Calculated properties

We ran rev-vdW-DF2 on the (010) surface of La2PtSn2 [C2/m] (4.6 Å film) and found that its DOS near EF (about ±0.2 eV) is 0.699 states/eV per atom.